Simulation summary

Sc5C in #166 | r2SCAN | bulk modulus: 67 GPa
Sn6AsP5 in #8 | rVV10 | bulk modulus: 34 GPa
Cs2K2ZnAs2 in #166 | SevenNet-0 (machine-learned potential) | bulk modulus: 12 GPa
Pb3ZnSTe3 in #160 | PBEsol | bulk modulus: 52 GPa
Nb2WAlC2 in #186 | PET-OMAD-S (machine-learned potential) | bulk modulus: 203 GPa
NbOIBr2 in #5 | SevenNet-l3i5+D3(BJ) (machine-learned potential) | bulk modulus: 17 GPa
MgZn2As2 in #164 | SevenNet-l3i5 (machine-learned potential) | bulk modulus: 56 GPa
SrO3 in #41 | WC | bulk modulus: 63 GPa
ordered Ba0.5Ca0.5ZnSi in #164 | PET-OMAD-S (machine-learned potential) | bulk modulus: 50 GPa
LaPd2Cd in #166 | PBEsol | bulk modulus: 80 GPa
ordered ZrSe0.25S0.75 in #107 | PET-OMAD-S (machine-learned potential) | bulk modulus: 111 GPa
Nb5Pt in Cmmm | HSE06 | bulk modulus: 207 GPa